Simulation summary

r²SCAN+D3(BJ) run on monoclinic SiS2F5 (C2/m), same cell size and shape as SiSe2F5 finished: theoretical E_gap = 0.00 eV
PBEsol+DMFT run on cubic V3In (Pm-3n), at 6 GPa finished: theoretical E_gap = 0.00 eV [observed: V3In (A15, Pm-3n) at ambient pressure: band gap = 0 eV (a metal, no gap)]
HSE06 run on Zr3S4Se2 (Cm) finished: theoretical E_gap = 1.43 eV
r2SCAN run on Sc4ZrN4 (I4/m) finished: theoretical E_gap = 0.00 eV
HSEsol run on orthorhombic V4MoW3 (Fmmm) finished: theoretical E_gap = 0.00 eV
PBEsol run on tetragonal YTa2Ge2 (I4/mmm) finished: theoretical E_gap = 0.00 eV
WC run on CsRbH2I4 (I422) finished: theoretical E_gap = 3.96 eV
r2SCAN run on α-Al finished: theoretical E_gap = 0.00 eV [observed: band gap = 0 eV (a metal, no gap)]
LDA (VWN) run on Pt3CuAl2 (P3m1), +3.6% biaxial strain in the (0001) plane, other dimensions held finished: theoretical E_gap = 0.00 eV
HSE06 run on hexagonal Zr4AsN2S (P-6m2) finished: theoretical E_gap = 0.00 eV
HSE06 run on orthorhombic CaCdZn2S4 (Amm2), [100] axis strained uniaxially by +1.5% finished: theoretical E_gap = 2.79 eV
evGW0@r²SCAN run on tetragonal MnAl2Te4 (I-42m), [001]–[110] shear strain: +1.12% finished: theoretical E_gap = 2.57 eV
ωB97X run on tetragonal HfZrGe2O8 (I-4m2), +1.5% biaxial strain parallel to (100) finished: theoretical E_gap = 11.25 eV
HSE06 run on Sr2ZnPbS4 (P2/m) finished: theoretical E_gap = 2.31 eV
HSE06 run on BaSe (P63/mmc) finished: theoretical E_gap = 2.55 eV [observed: BaSe (Fm-3m): band gap = 3.7 eV]
PBEsol run on rhombohedral Li3AgCl4 (R3m), +2% biaxial strain parallel to (0001) finished: theoretical E_gap = 2.59 eV
r2SCAN run on trigonal Cd2Pb2SSe3 (P3m1) finished: theoretical E_gap = 1.38 eV
HSE06 run on HfNb2TaN4 (P3m1), on the lattice of HfNb2VN4 finished: theoretical E_gap = 0.00 eV
HSE06 run on trigonal BeZn2Se2Te (P3m1) finished: theoretical E_gap = 2.37 eV
AM05 run on In2GaAl2N5 (R3m) finished: theoretical E_gap = 0.86 eV
HSE06 run on monoclinic NiCuAg3 (Cm) finished: theoretical E_gap = 0.00 eV
GW (G0W0 from r²SCAN) run on orthorhombic Be2PN3 (Cmc21) finished: theoretical E_gap = 6.78 eV
M11 run on monoclinic Mg2Ge2PBi3 (C2), [001]–[010] shear strain: +4.5% (remark: doubtful) finished: theoretical E_gap = 3.77 eV
LDA run on KCdCl2Br (P4/mmm) finished: theoretical E_gap = 1.12 eV